Calculations on Ga<sub>6</sub>Cu<sub>6</sub>Hf in No. 71 with r2SCAN yield a magnetic moment of 0.0 μB/atom.

Calculations on Bi<sub>10</sub>Pb<sub>13</sub>Te<sub>15</sub> in No. 160 with r2SCAN+rVV10 yield an E<sub>f</sub> of -0.3 eV/atom.